Co2RuIr9 (space group P4/mmm) by r²SCAN → partial DOS of Co 3d states at E_F per eV and Co atom 0.99, partial DOS of Ru 4d states at E_F per eV and Ru atom 0.88, partial DOS of Ir 5d states at E_F per eV and Ir atom 0.76